{"compound": "Pd2Si", "space_group": "P-62m", "system": "Os on Si's site, the lowest of the inequivalent sites, rich limits set by the pure elements or spontaneous vacancies, ignoring other compounds", "method": "optB86b-vdW on r²SCAN geometries", "remark": "not checked against measurements", "solution energy (Pd-rich, Os from bulk Os) [eV]": 2.29, "solution energy (Si-rich, Os from bulk Os) [eV]": 4.31}
{"compound": "amorphous Ga-Zn oxide (Ga:Zn = 1:1)", "system": "Zn atom (bonded to 4 O; 3.94 Å from the defect) at interstitial H (charge -1; as H on metal; nearest metals Zn at 1.6 Å, Zn at 2.0 Å, Zn at 3.2 Å, Ga at 3.2 Å and Zn at 3.5 Å)", "method": "LAK on r²SCAN geometries", "remark": "such values missed their lab check; a learned potential made the glass; usually not the lowest form at this charge", "quadrupole coupling C_Q of ⁶⁷Zn [MHz]": 19.5}
{"compound": "ligand-transfer intermediate in the gas-phase reaction WH2Cl4 + BH3 → WH3Cl3 + BH2Cl", "system": "on the singlet surface, new bonds made with the old ones still present", "method": "ωB97X-D3(BJ)", "entropy at 298 K and 1 bar relative to the separated reactants [J/(mol K)]": -154.3, "W-B distance (additional bond between the two reactants) [Å]": 2.60, "W-B Mayer bond order (additional bond between the two reactants)": 0.23, "total Hirshfeld charge on the first reactant's atoms [e]": 0.16}
{"compound": "α-quartz SiO2", "system": "complex of Al on the Si site and B on the Si site, lowest-energy configuration for each charge state", "method": "DD-r²SCAN", "remark": "the pair may not be bound; not checked against measurements", "lowest principal value of the elastic dipole (positive if it expands the crystal) (charge -2, Fermi level at the valence band top) [eV]": -3.4, "middle principal value of the elastic dipole (positive if it expands the crystal) (charge -2, Fermi level at the valence band top) [eV]": -2.7, "highest principal value of the elastic dipole (positive if it expands the crystal) (charge -2, Fermi level at the valence band top) [eV]": 2.3}
{"compound": "monoclinic Ga2O3", "system": "complex of Ti on the Ga site and Zn on the Ga site, charge +1, spin 1/2, on the Ga site with 4 O at a mean 1.84 Å and the Ga site with 6 O at a mean 2.00 Å, about C1 symmetry, nucleus: Zn with 4 O at 1.90 to 1.99 Å, part of the defect, 1.99 Å from the atom with the most spin", "method": "r²SCAN on HSE06 geometries", "remark": "the isotropic part lacks core polarization", "isotropic ⁶⁷Zn hyperfine coupling a [MHz]": -10.9, "axial ⁶⁷Zn hyperfine coupling b (A∥ = a + 2b) [MHz]": -1.76}
{"compound": "rutile TiO2", "space_group": "P42/mnm, #136", "system": "Ti vacancy defect, M_tot = 2 μ_B at q = 0, M_tot = 1 μ_B at q = -1", "method": "r²SCAN", "remark": "one charge is never the lowest (negative U); one vibration describes it poorly; depends on the cell's size; the host also self-traps holes; from an extrapolated curve; such barriers missed their lab check, and real ones can be far lower", "classical capture barrier from the configuration-coordinate curves (hole capture at charge -1) [eV]": 0.10, "Marcus capture barrier (hole capture at charge -1) [eV]": 0.08}
{"compound": "non-crystalline In–Ga–Zn oxide with [In]:[Ga]:[Zn] = 3:1:1", "system": "O atom (bonded to 4 In; 3.18 Å from the defect) at an O vacancy with one H 2.8 Å away (charge -1; as H on metal; the missing O was bonded to 3 In; the metals nearest to the vacant site are In at 1.6 Å, In at 1.8 Å, In at 2.3 Å, In at 3.2 Å and Ga at 3.6 Å)", "method": "HSE06 on r²SCAN geometries", "remark": "such values missed their lab check; a learned potential made the glass; it may ionize in a larger cell; metals trap two of the electrons, and in HSE06 such forms are almost never as stable as charge +1", "quadrupole coupling C_Q of ¹⁷O [MHz]": 1.73}
{"compound": "monoclinic HfO2", "space_group": "P21/c", "system": "Lu on Hf's site next to a vacancy of O, charge -1, on the O site with 4 Hf at 2.14 to 2.25 Å, atom: Lu with 6 O at 2.14 to 2.29 Å, part of the defect", "method": "r²SCAN ΔSCF", "remark": "such values missed their lab check, which had only other elements", "core-level Lu 4d binding-energy shift (relative to Lu on Hf's site at charge -1) [eV]": -0.16, "initial-state part of the Lu 4d shift (relative to Lu on Hf's site at charge -1) [eV]": 0.10, "final-state (screening) part of the Lu 4d shift (relative to Lu on Hf's site at charge -1) [eV]": -0.26}
{"compound": "three-coordinated Si defect (2 × Si, 1 × O neighbors) near the interface of Si(001) with HfSiO4", "system": "0.7 Å into the Si from interface 1, the upper (001) face of Si against HfSiO4, total charge 0, reaction: Si-H + HCl → Si-Cl + H2", "method": "r²SCAN + harmonic transition-state theory", "remark": "one path at one site in one model; the products have a lower arrangement; only H's modes are counted; no tunnelling; not checked against measurements", "kinetic isotope effect on the reverse rate, hydrogen over deuterium (at 125 °C)": 2.0, "kinetic isotope effect on the reverse rate, hydrogen over deuterium (at 400 °C)": 1.9}
{"compound": "amorphous In-Ga-O with In:Ga = 1:2", "system": "Ga atom (bonded to 5 O; 3.89 Å from the defect) at an O vacancy holding one H (charge +1; as H on metal; the missing O was bonded to 1 In and 2 Ga; nearest metals Ga at 1.8 Å, Ga at 1.9 Å, In at 2.1 Å, Ga at 3.0 Å and Ga at 3.3 Å)", "method": "r²SCAN", "remark": "such values missed their lab check; a learned potential made the glass", "quadrupole coupling C_Q of ⁷¹Ga [MHz]": 9.6, "field-gradient asymmetry η": 0.86}
{"compound": "amorphous Ga-Zn-O with Ga:Zn = 2:1", "system": "O atom (neighbours Ga at 1.79 Å (which has 4 O), Ga at 1.88 Å (4 O), Zn at 1.94 Å (4 O)), non-defective cell, melt-quench realization 8", "method": "r²SCAN", "remark": "not checked against measurements; a learned potential made the glass", "initial-state O 1s binding-energy shift (relative to its element's mean in the defect-free film) [eV]": -0.11}
{"compound": "Si0.5Ge0.5(100)-(2×1) with its dimer atoms each bearing one Cl", "system": "etch step (*Ge)(*Si)GeCl2 + Cl(g) → (*Si)GeCl3 + *Ge• (Cl• breaking the Ge-Ge back bond; once the site has reacted with 1 Cl2), at a site where one Ge atom starts bonded to Cl at 2.18, Cl at 2.27, Si at 2.44, Ge at 2.53 Å, 1.22 nm² cell", "method": "r²SCAN+rVV10", "remark": "includes the strain of a crowded layer; one random arrangement of the alloy; the saddle may be that of another motion", "Ge-Cl distance at the transition state (a bond that the reaction forms) [Å]": 3.52, "Ge-Ge distance at the transition state (a bond that the reaction breaks) [Å]": 2.56, "lower bound on the transition state's imaginary frequency [cm-1]": 35}
{"compound": "4H-SiC", "space_group": "P63mc", "system": "P on C's site next to vanadium (V, which isn't a vacancy) on Si's site, 4H polytype, charge +1, spin 1/2, on the quasi-cubic site of C and the quasi-cubic site of Si, about Cs symmetry, nucleus: C with 3 Si at 1.86 Å and 1 V at 1.96 Å, 1.96 Å from the atom with the most spin, mean of 2 alike", "method": "DD-PBE0 on HSE06 geometries", "isotropic ¹³C hyperfine coupling a [MHz]": -12.5, "axial ¹³C hyperfine coupling b (A∥ = a + 2b) [MHz]": 2.86, "net spin on the atom (in its Voronoi cell) [electrons]": 0.011}
{"compound": "splitting of SiH3-GeH3 (model cluster for SiGe) at its Si–Ge bond by the HF2⁻ anion together with the NH4⁺ cation in aqueous medium", "system": "3 more waters included explicitly, 1 mol dm⁻³ etchant with its components already associated, proceeds associatively", "method": "ωB97M-V/SMD//B3LYP-D4", "remark": "this method missed its lab check; no saddle was found, so a constrained structure stands in for it", "electronic energy of the second transition state relative to the separated reactants (Si-Ge breaks) [kJ/mol]": 37.1}
{"compound": "NH2NH coadsorbed with EtCp on Rh(111) (EtCp preadsorbed at 1.9 nm⁻²)", "system": "periodic surface cell of 1.57 square nanometres", "method": "RPBE//rev-vdW-DF2", "remark": "the same calculation in rev-vdW-DF2 missed its lab check on clean surfaces; the clean surface's cell may differ in width", "change in adsorption energy from the clean surface (positive if weaker) [eV]": 0.12}
{"compound": "amorphous Ga-Zn oxide (Ga:Zn = 1:2)", "system": "Zn atom (bonded to 4 O; 3.91 Å from the defect) at an O vacancy holding one H (charge +1; as H on metal; the missing O was bonded to 4 Zn; nearest metals Zn at 1.7 Å, Zn at 2.0 Å, Zn at 2.2 Å, Zn at 2.7 Å and Zn at 3.2 Å)", "method": "LAK on r²SCAN geometries", "remark": "such values missed their lab check; a learned potential made the glass", "quadrupole coupling C_Q of ⁶⁷Zn [MHz]": 25.4}
{"compound": "amorphous In-Zn oxide (In:Zn = 1:3)", "system": "O atom (bonded to 1 In and 3 Zn at 1.97 to 2.09 Å), defect-free, quenched sample 7", "method": "LAK on r²SCAN geometries", "remark": "such values missed their lab check; a learned potential made the glass", "quadrupole coupling C_Q of ¹⁷O [MHz]": 3.31}
{"compound": "bare Co(0001)", "system": "ordered monolayer of the phosphonic acid C12H24F3O3P (R-PO(OH)2 → RPO3H* + ½ H2, R = 12,12,12-trifluorododecyl), 4.76 molecules per nm², 1 per cell", "method": "optB88-vdW on rev-vdW-DF2 geometries", "remark": "not checked against measurements; noisy by about 0.05 eV", "work function of the uncoated surface [eV]": 5.24}
{"compound": "hydroxylated α-Al2O3(0001), with 15.3 bridging OH per nm²", "system": "band of the Al-O stretch of OH bonded to two Al and Mo (mixed with the Al-O stretch of O bonded to two Al and Mo; one mode per cell) at the reacting site after the step O-H* + O-MoF5* → (O)2MoF4* + HF (earlier: MoF6 binds at O-H and loses F as HF), 1.4 nm² cell", "method": "GGA-PBEsol", "remark": "such values missed their lab check in r2SCAN+rVV10; the product may have lower forms; less sure, as it couples to atoms that were held", "harmonic wavenumber [cm-1]": 632}
{"compound": "non-crystalline In–Ga–Zn oxide with [In]:[Ga]:[Zn] = 2:1:2", "system": "O atom (bonded to 1 In and 2 Ga; 3.09 Å from the defect) at an O vacancy holding one H (charge +1; as H on metal; the missing O was bonded to 2 Ga and 1 Zn; nearest metals Ga at 1.7 Å, Zn at 2.1 Å, Ga at 2.8 Å, Zn at 2.9 Å and In at 3.4 Å)", "method": "r²SCAN", "remark": "not checked against measurements; a learned potential made the glass; includes a lasting rearrangement of the glass; without the cell's charged background, about 0.2 eV higher per unit of positive charge; with the core hole its sign may differ", "initial-state O 1s binding-energy shift (relative to its element's mean in the defect-free film) [eV]": 0.09, "initial-state O 1s binding-energy shift (relative to the same atom without the defect) [eV]": -0.15}
{"compound": "lone Nb ad-atom directly on GaN(10-10), with no layer in between", "method": "transition-state theory on rev-vdW-DF2 with r²SCAN+rVV10's prefactor", "remark": "the same calculation in r2SCAN+rVV10 missed its lab check on barriers; the adatom is metastable, as it's lower once it enters or rearranges the surface; assumes that the spin changes freely along the path", "rate per path of hopping in the second easiest direction (25 °C) [s⁻¹]": 7.3e-53, "rate per path of hopping in the second easiest direction (100 °C) [s⁻¹]": 1.2e-39, "rate per path of hopping in the second easiest direction (250 °C) [s⁻¹]": 1.5e-24, "rate per path of hopping in the second easiest direction (400 °C) [s⁻¹]": 3.4e-16}
{"compound": "HCO(ads) → CH(ads) + O(ads) on Ti5Si3(0001) with mixed Si/Ti termination", "method": "r²SCAN+rVV10//rev-vdW-DF2", "remark": "the same calculation in rev-vdW-DF2 missed its lab check; run without spin, with rev-vdW-DF2's change with spin added; the program warned about an electronic state", "activation barrier from the adsorbed reactant [eV]": 0.44}
{"compound": "free-standing fluorite (Fm-3m) CeO2(110) slab with 8 cation layers", "system": "oxygen replaced with nitrogen on both faces, 1 × (3 out, 2 in) per face per 42 Å² cell", "method": "one-shot HSE06 on r²SCAN+rVV10 orbitals and geometries", "remark": "this method missed its lab check; the k-mesh can miss a band edge", "ionisation energy (from the bulk band edge, mean of both faces) [eV]": 5.37}
{"compound": "non-crystalline In–Ga–Zn oxide with [In]:[Ga]:[Zn] = 2:3:1", "system": "O atom (bonded to 1 In, 1 Ga and 1 Zn; 3.30 Å from the defect) at an O vacancy (charge 0; the missing O was bonded to 1 In, 1 Ga and 2 Zn; nearest metals Ga at 1.3 Å, Zn at 1.8 Å, Zn at 1.9 Å, In at 2.4 Å and In at 3.3 Å)", "method": "LAK on r²SCAN geometries", "remark": "such values missed their lab check; a learned potential made the glass", "quadrupole coupling C_Q of ¹⁷O [MHz]": 4.39}